Computed values

compound & case & method & remark & ¹¹⁵In nuclear quadrupole coupling constant (C_Q) [MHz] & electric field gradient asymmetry parameter \\
\hline
InGaZnO₄ (amorphous, quench rate = 3 K/ps) & In atom (bonded to 5 O; 3.21 Å from the defect) at interstitial H (charge -1; as H on metal; nearest metals In at 1.9 Å, Zn at 1.9 Å, Zn at 2.5 Å, In at 3.2 Å and In at 3.3 Å) & r²SCAN & such values missed their lab check, which had only other elements; a learned potential made the glass; usually not the lowest form at this charge; includes a lasting rearrangement of the glass & 350 & 0.79 \\